First-principles data

GaGe2Te in P-3m1; the study of doping limits (r2SCAN+rVV10, against HSE06's band edges); p-type pinning level E_pin − E_VBM: -0.91 eV; n-type doping limit below the conduction band minimum: 0.00 eV
lithium copper oxide (LiCu4O5) in I4/m, NSP calculation; r²SCAN; atomic volume: 10 Å³ per atom